Computed values

Ti2C(110)/RbDyS2(10-14)
functional: r2SCAN+rVV10
shortest interfacial contact distance: 2.37 Å
dipole-induced potential shift at the interface: 0.85 eV

Sc3CoC4 on Ge(110)
functional: r2SCAN with HSE06 band edges
remark: this method failed its lab check
n-type Schottky barrier: 0.54 eV
p-type Schottky barrier: 0.11 eV

β-(Al0.375Ga0.625)2O3–β-Al1.5In0.25Ga0.25O3 heterointerface on β-(Al0.375Ga0.625)2O3(010)
functional: a dielectric-dependent hybrid + SOC
conduction band lineup (β-Al1.5In0.25Ga0.25O3 measured from β-(Al0.375Ga0.625)2O3): 0.165 eV
theoretical band gap of β-(Al0.375Ga0.625)2O3: 5.973 eV
theoretical band gap of β-Al1.5In0.25Ga0.25O3: 6.346 eV

KTa0.5Sb0.5O3–PbTiO3 heterointerface on KTa0.5Sb0.5O3(001)
functional: a dielectric-dependent hybrid + SOC
remark: this method failed a lab check: barrier for electrons
conduction band lineup (PbTiO3 measured from KTa0.5Sb0.5O3): -1.079 eV

Ni2In3 on top of InAlAs2(110)
functional: r2SCAN with HSE06 band edges
remark: this method failed its lab check
n-type Schottky barrier: 0.77 eV
p-type Schottky barrier: 0.59 eV

In3Pd on amorphous HfO2
functional: r2SCAN
remark: a learned potential made the glass
vacuum work function of the electrode cleaved from the insulator: 4.012 eV
work of separation with slabs frozen at the interface geometry: 0.514 J m⁻²

Pd_Co at the B-type CoSi2(111)/Si(111) interface, 1.95×10¹⁴ per cm²
functional: r2SCAN
remark: an idealized interface; this method failed its lab check
electron barrier change due to interface doping, ΦBn(doped) − ΦBn(clean): -0.13 eV

substitutional Mo on the Ti site at the C49-TiSi2(010)/Si0.5Ge0.5(001) interface, 0.81×10¹⁴ per cm²
functional: r2SCAN
remark: an idealized interface; this method failed its lab check
dopant energy at the interface minus that in bulk C49-TiSi2: -0.79 eV
electron barrier change due to interface doping, ΦBn(doped) − ΦBn(clean): -0.03 eV

Nb2AlC on top of SiGe(110)
functional: r2SCAN
specific interface energy γi: 0.26 J m⁻²

W_Ti substitutional defect at the Si(001)/C49-TiSi2(010) interface, 0.84×10¹⁴ per cm²
functional: r2SCAN
remark: the contact is strongly strained; an idealized interface; this method failed its lab check
dopant energy at the interface minus that in bulk C49-TiSi2: -0.90 eV

Au2O3(010) with a LaRu2(110) overlayer
functional: r2SCAN+rVV10 with HSE06 band edges
remark: this method failed a lab check: a barrier's change between two metals on one substrate
n-type Schottky barrier: 0.97 eV
p-type Schottky barrier: 1.53 eV

Sb(0001)/Al-terminated V2AlC(0001) (211 MAX structure)
functional: r2SCAN+rVV10
reversible work per unit area to separate the interface into two free surfaces: 0.90 J m⁻²
work of adhesion (limited to the metal's work of cohesion): 0.60 J m⁻²
angle of contact: 0 degrees
interlayer distance at the interface: 2.42 Å

rhombohedral Ga2O3(01-12) on top of SrCu2O2(100)
functional: r2SCAN+rVV10 with HSE06 band edges
valence band lineup (Ga2O3 measured from SrCu2O2): -2.01 eV
conduction band lineup (Ga2O3 measured from SrCu2O2): -0.47 eV

SnS2/MoSeS bilayer
functional: HSE06 with r2SCAN's spin-orbit shift
theoretical band gap of MoSeS: 1.938 eV
theoretical band gap of SnS2: 2.457 eV

Bi2Se3O10(110) with a Ta2B(101) overlayer
functional: r2SCAN+rVV10 with HSE06 band edges
remark: this method failed a lab check: a barrier's change between two metals on one substrate
p-type Schottky barrier: 2.42 eV

P4/nmm BiOCl(001) on P42/mnm MoO2(100)
functional: r2SCAN+rVV10
remark: this method missed its lab check
total (electronic + ionic) out-of-plane dielectric constant of the film: 11.8

Sr0.5Ca0.5Zr0.5Sn0.5O3–KNbO3 heterointerface on Ba0.5Ca0.5SnO3(001)
functional: a dielectric-dependent hybrid + SOC
valence band lineup (Sr0.5Ca0.5Zr0.5Sn0.5O3 measured from KNbO3): -0.808 eV
theoretical band gap of Sr0.5Ca0.5Zr0.5Sn0.5O3: 6.589 eV
theoretical band gap of KNbO3: 2.803 eV

PdSb on Ge(001)
functional: r2SCAN with HSE06 band edges
remark: this method failed its lab check
n-type Schottky barrier: 0.66 eV
p-type Schottky barrier: -0.01 eV

Ag(110)/Sb2Se3(100)
functional: r2SCAN+rVV10
remark: this method failed a lab check: work of separation
work per unit area to separate the interface into two free surfaces: 0.76 J m⁻²

hexagonal NbN(10-10)/cubic HfO2(111)
functional: r2SCAN+rVV10
remark: this method failed a lab check: work of separation
work per unit area to separate the interface into two free surfaces: 1.69 J m⁻²

InGaSb2(112) [zincblende (110)] on top of ZnSnSb2(110), lattice match 2
functional: HSE06
remark: not checked against measurements
valence band lineup (InGaSb2 measured from ZnSnSb2): 0.03 eV
conduction band lineup (InGaSb2 measured from ZnSnSb2): -0.22 eV

RhGa on BAs(001)
functional: r2SCAN
specific interface energy γi: 1.01 J m⁻²

VB on Ge(111)
functional: r2SCAN with HSE06 band edges
remark: this method failed its lab check
n-type Schottky barrier: 0.64 eV
p-type Schottky barrier: 0.01 eV

Immm Nb3B4(001) on P21 HfZrO4(001) [ferroelectric hafnia (100)]
functional: r2SCAN+rVV10
shortest interfacial contact distance: 2.02 Å
dipole-induced potential shift at the interface: -0.31 eV

WO3(001) on top of TiP2S6(100)
functional: r2SCAN+rVV10 with HSE06 band edges
valence band lineup (WO3 measured from TiP2S6): -0.88 eV
conduction band lineup (WO3 measured from TiP2S6): -1.54 eV

GaN covered by Ti0.6Y0.4O1.8
functional: r2SCAN with hybrid band edges
remark: a learned potential made the glass; this method failed a lab check: barrier for electrons
conduction band lineup (Ti0.6Y0.4O1.8 measured from GaN): 1.035 eV

InP(110)/HgCdTe2(100) [zincblende (110)]
functional: r2SCAN+rVV10
work per unit area to separate the interface into two free surfaces: 0.51 J m⁻²
shortest interfacial contact distance: 2.49 Å
dipole-induced potential shift at the interface: 0.28 eV

Sr0.5Pb0.5HfO3–SrHfO3 heterointerface on Sr0.5Pb0.5HfO3(001)
functional: a dielectric-dependent hybrid + SOC
valence band lineup (Sr0.5Pb0.5HfO3 measured from SrHfO3): 1.213 eV
theoretical band gap of Sr0.5Pb0.5HfO3: 4.271 eV
theoretical band gap of SrHfO3: 6.438 eV

AgGaSe2(110) on top of CdGeAs2(110), lattice match 3
functional: r2SCAN+rVV10 with dielectric-dependent hybrid r2SCAN band edges
remark: this method missed its lab check
valence band lineup (AgGaSe2 measured from CdGeAs2): -0.77 eV
conduction band lineup (AgGaSe2 measured from CdGeAs2): 0.38 eV

Hf5Ga3 on top of H-terminated diamond(111)
functional: r2SCAN
specific interface energy γi: 0.56 J m⁻²

crystalline Pb/Al2O3 interface
functional: r2SCAN with HSE06 band edges
remark: a learned potential made the glass; doubtful
p-type Schottky barrier: 4.122 eV

P6/mmm BaAg5(0001) on Cm ScAl3N4(010) [wurtzite (11-20)]
functional: r2SCAN+rVV10
shortest interfacial contact distance: 2.39 Å
dipole-induced potential shift at the interface: 0.97 eV